{"formula": "Ti2NCl", "sg": "P-6m2", "case": "(11-20) surface, 7.5 Å film", "xc": "PBE", "average nearest-neighbor distance [angstrom]": 2.165, "slab thickness d between the centres of the outermost atoms [angstrom]": 7.215, "smallest interatomic separation [angstrom]": 1.965}
{"formula": "PbSiGe2", "sg": "Pmn21", "case": "(100) surface, 8.4 Å film", "xc": "PBE", "average nearest-neighbor distance [angstrom]": 2.512, "slab thickness d between the centres of the outermost atoms [angstrom]": 7.372, "smallest interatomic separation [angstrom]": 2.397}
{"formula": "FeAl intermetallic", "case": "(110) surface slab, roughly 8 Å in thickness, outermost Al sites occupied by Ti", "xc": "PBEsol", "average nearest-neighbor distance [angstrom]": 2.464, "geometric thickness (center to center of the outermost atoms) [angstrom]": 6.159, "shortest interatomic distance between a substituted site and the remainder of the film [angstrom]": 2.462}
{"formula": "(11-20) wurtzite GaAs surface", "sg": "P6₃mc, hexagonal", "case": "4.1 Å thick film", "xc": "r2SCAN", "average nearest-neighbor distance [angstrom]": 2.388, "slab thickness d between the centres of the outermost atoms [angstrom]": 2.421, "smallest interatomic separation [angstrom]": 2.388}
{"formula": "KNaSe (potassium sodium selenide)", "sg": "F-43m, cubic", "case": "(110) slab, 12.9 Å thick film", "xc": "PBEsol", "average nearest-neighbor distance [angstrom]": 3.033, "slab thickness d between the centres of the outermost atoms [angstrom]": 10.83, "smallest interatomic separation [angstrom]": 2.896}
{"formula": "Rh₃Te₄ (rhodium telluride)", "sg": "C2/m, monoclinic", "case": "(001) slab, 5.9 Å thick film", "xc": "PBEsol", "average nearest-neighbor distance [angstrom]": 2.596, "slab thickness d between the centres of the outermost atoms [angstrom]": 5.225, "smallest interatomic separation [angstrom]": 2.586}
{"formula": "CdZn₂O₃ (cadmium zinc oxide)", "sg": "C2, monoclinic", "case": "(100) slab, 5.1 Å thick film", "xc": "PBE", "average nearest-neighbor distance [angstrom]": 1.957, "slab thickness d between the centres of the outermost atoms [angstrom]": 3.381, "smallest interatomic separation [angstrom]": 1.887}
{"formula": "LiZn intermetallic", "sg": "Pm-3m, cubic", "case": "(110) slab, 17.2 Å thick film", "xc": "PBEsol", "average nearest-neighbor distance [angstrom]": 2.649, "slab thickness d between the centres of the outermost atoms [angstrom]": 16.58, "smallest interatomic separation [angstrom]": 2.591}
{"formula": "CoAg", "sg": "R-3m", "case": "(10-10) surface, 3.9 Å film", "xc": "PBEsol", "average nearest-neighbor distance [angstrom]": 2.451, "slab thickness d between the centres of the outermost atoms [angstrom]": 2.571, "smallest interatomic separation [angstrom]": 2.204}
{"formula": "FePtGeSi", "sg": "P21", "case": "(100) surface, 14.2 Å film", "xc": "PBE", "remark": "doubtful", "average nearest-neighbor distance [angstrom]": 2.342, "slab thickness d between the centres of the outermost atoms [angstrom]": 13.10, "smallest interatomic separation [angstrom]": 2.297}
{"formula": "Al2PAs", "sg": "R3m", "case": "(11-20) surface, 9.9 Å film", "xc": "PBE", "average nearest-neighbor distance [angstrom]": 2.386, "slab thickness d between the centres of the outermost atoms [angstrom]": 8.557, "smallest interatomic separation [angstrom]": 2.334}
{"formula": "Ru₂Ir intermetallic", "sg": "Immm, orthorhombic", "case": "(100) slab, 9.5 Å thick film", "xc": "PBE", "average nearest-neighbor distance [angstrom]": 2.608, "slab thickness d between the centres of the outermost atoms [angstrom]": 7.876, "smallest interatomic separation [angstrom]": 2.569}